We ran HSE06 on Sn on Si's site next to interstitial N in diamond cubic Si in Fd-3m (net spin 0 μB at charge +1 and 1 μB at charge 0) (remark: from an extrapolated curve; such barriers missed their lab check, and real ones can be far lower) and found that its ΔEb for electron capture, q = +1 (classical, from potential energy curves along the configuration coordinate) is 0.47 eV.
When the fluorine-boron pair (F_O–B_Si) in tetragonal HfSiO₄ in I4₁/amd (energetically preferred configuration in each charge state) is calculated with HSE06 (remark: the pair may not be bound; not checked against measurements), the lowest principal value of the elastic dipole tensor for q = -2, EF = E_VBM (positive = expansive) is -2.5 eV, the intermediate principal value of the force dipole tensor (elastic dipole, positive for dilation of the crystal) in the -2 charge state, EF at the valence band top is 1.0 eV and the largest principal value of the elastic dipole tensor in charge state -2 with the Fermi level at the VBM (positive for lattice expansion) is 7.5 eV.
When Al substituting for Ru at the Σ5 (310)[001] symmetric tilt grain boundary in CsCl-type RuAl (1.18 solute atoms per nm²) is calculated with RPBE (remark: not checked against measurements), the segregation energy at the most favourable site relative to the corresponding bulk RuAl site, negative if bound is -0.98 eV.
We ran HSE06 on C on O's site in HfO2 in Pca21 (on the O site with 4 Hf neighbours at a mean 2.18 Å, net spin 1 μB at charge +3 and 0 μB at charge +2) (remark: it has rearranged away from the named sites) and found that its ΔQ (+3/+2) is 2.96 amu^½ Å and its largest atomic displacement between the +3 and +2 charge states is 0.17 Å.
We ran HSE06 on N replacing O near the interface of an amorphous Al₂O₃ layer on amorphous In₃GaZn₂O₈ (site in the amorphous In₃GaZn₂O₈ film, 6.9 Å off interface 1, bonds to 1 gallium, 1 indium and 2 zinc) (remark: one site in one model) and found that its total spin magnetic moment (q = +2) is 1 Bohr magnetons, its nearest-neighbor distance of the N atom, to O, charge state +2 is 1.326 Å, its IAO charge of the N atom, charge state +2 is -0.66 e and its largest local magnetic moment by Hirshfeld analysis, on N, charge state +2 is 0.61 Bohr magnetons.
When Si–N bond scission by N(CH₃)₄⁺/OH⁻ in water for the Si(OH)₂F-NHSiH₃ cluster model of silicon nitride (reactants plus 3 explicit H2O, preformed etchant complex conc. 1 M, associative mechanism) is calculated with r2SCAN-D4/SMD//B3LYP-D4 (remark: this method missed its lab check), the reactant-complex free energy at 25 °C, referenced to the free reactants is -38.1 kJ mol⁻¹, the free energy of activation from the separated reactants to the first transition state at 25 °C (Si–O bond formation with 2 hydrogen transfers) is 20.2 kJ mol⁻¹, the G(first intermediate, adduct) − G(separated reactants) at 25 °C is -22.7 kJ mol⁻¹, the Gibbs free energy of the second transition state (H transfer) relative to the separated reactants at 25 °C is 1.4 kJ mol⁻¹, the relative Gibbs energy of the adduct INT2 (25 °C, separated reactants as zero) is -3.0 kJ mol⁻¹ and the Int3 adduct free energy vs. free reactants (25 °C) is -8.5 kJ mol⁻¹.
We ran PBEsol on HSE06 geometries on Al on C's site next to Be on C's site in C in Fd-3m (charge 0, spin 1/2, about Cs symmetry, nucleus: C with 4 C at 1.53 to 1.54 Å, 2.41 Å from the atom with the most spin, mean of 2 alike) and found that its carbon-13 contact hyperfine coupling is 13.4 MHz, its dipolar part of the ¹³C hyperfine interaction, (A∥ − A_iso)/2 is 4.27 MHz and its net spin within the atom's Voronoi cell is 0.030 electrons.
When Si₃H₈* → SiH₃SiH₂SiH₂* + H* on Cl-precovered, Si-terminated Mo₃Si(110) (8.9 Cl/nm²) (supercell area of 1.35 nm²) is calculated with r2SCAN+rVV10//rev-vdW-DF2 (remark: not checked against measurements; the surface itself rearranges; the layer rearranges into a higher form than its reference, and a lower one may exist; an adsorbed state may be short-lived), the ΔEr (each adsorbed species calculated separately) is 0.26 eV.
When a freestanding 1.38-nm-thick (010)-oriented thin film of orthorhombic PdSi in Pnma (conduction along [001] at 300 K, 8 atomic planes thick) is calculated with PBEsol on rescaled r2SCAN geometries (remark: not checked against measurements), the width-normalised ballistic conductance for a chemical potential shift of -0.2 eV is 4.77 G₀/nm, the width-normalised ballistic conductance for a chemical potential shift of -0.1 eV is 5.34 G₀/nm, the width-normalised ballistic conductance for a chemical potential shift of +0.1 eV is 6.20 G₀/nm and the width-normalised ballistic conductance for a chemical potential shift of +0.2 eV is 6.68 G₀/nm.
When the reaction SiH2Cl2* → SiH2Cl* + Cl* on Ni/Si-terminated NiSi(111) precovered with 1.9 (Cp) per nm² (1.54 nm² cell) is calculated with r2SCAN+rVV10//rev-vdW-DF2 (remark: the same calculation in rev-vdW-DF2 missed its lab check on clean surfaces' barriers; an adsorbed state may be short-lived; getting through the layer probably has a higher barrier; only an estimate, as no saddle converged; the top lies below the separated reactants or products), the forward activation barrier from the adsorbed reactant is -0.03 eV.
We ran DD-RSH-CAM on an arsenic dopant on a zinc site in cubic ordered Mg₀.₁₂₅Zn₀.₈₇₅Se in F4̄3m (ordered compound, not a random alloy, Wyckoff site 4b, 4 × Se at d_avg = 2.47 Å) and found that its As–Se nearest-neighbour bond length for charge 0 is 2.56 Å, its distance of the As atom from the lattice site, charge 0 is 0.70 Å, its As–Zn nearest-neighbour bond length for charge -1 is 2.50 Å and its distance of the As atom from the lattice site, charge -1 is 0.83 Å.
When the ligand transfer F* + Al(CH3)3 → CH3* + AlF(CH3)2, which hands CH3 to a top Hf atom (originally bonded to 6 F) on amorphous HfF4 (1.39 nm² cell) is calculated with ωB97M-V//r2SCAN+rVV10 (remark: r2SCAN+rVV10 missed its lab check on barriers; a higher saddle may lie on the way; a lower path may exist; a more strongly bound state lies off this path; one site of one small amorphous model), the overall energy barrier, desorption included (largest energy rise from any state to any later state) is 1.81 eV.